Calculated properties

With DD-RSH-CAM, we obtain for a Ge_Se center in ordered Mg0.125Zn0.875Se [No. 216] (an ordered alloy, on the 16e site with 4 Zn neighbours at a mean 2.47 Å) a nearest-neighbor Ge-Se distance (charge state +4) of 2.54 Å, a displacement of Ge from the lattice site in charge state +4 of 2.00 Å, a nearest-neighbor Ge-Zn distance (charge state +2) of 2.45 Å, a displacement of Ge from the lattice site in charge state +2 of 1.15 Å, a nearest-neighbor Ge-Zn distance (charge state +1) of 2.68 Å and a displacement of Ge from the lattice site in charge state +1 of 0.01 Å.